Within r2SCAN+rVV10, AlGe₂LaO₇ [P2₁/c] is found to have a compression modulus of 148 GPa. Within r2SCAN meta-GGA, Sr2MnMoO6 [P21/c] is found to have an E_f of -2.68 eV/atom. A N interstitial (Nᵢ) in alumotantite (AlO₄Ta) was studied in r2SCAN, against HSE06's band edges, where its donor level below the CBM equals 3.03 eV, its defect acceptor level above the valence band edge equals 3.12 eV and its deepest defect level measured from the nearest band edge equals 1.93 eV. Within r2SCAN+rVV10, the (111) surface of C6O2F4 [P21/c] is found to have a surface formation energy of 0.17 J m⁻². Within r2SCAN+rVV10, Mg₂S₃Zn [Cmc2₁] (remark: no self-trapped carrier was found) is found to have a self-trapping energy for holes of 0.00 eV. Within the study of doping limits (r2SCAN, against HSE06's band edges), Ba₆BiP₃ [P2₁/m] is found to have an n-type pinning energy below the CBM of -0.291 eV and a p-type Fermi-level pinning energy above the valence-band maximum of -0.06 eV. Hg₃Mg₈PdS₁₂ [P1] was studied in r2SCAN meta-GGA, where its compression modulus equals 58 GPa. Within r2SCAN meta-GGA, Bi15Sc16HfS48 [R3] (remark: the magnetic order is undecided) is found to have a net magnetization of 0.01 Bohr magnetons per atom.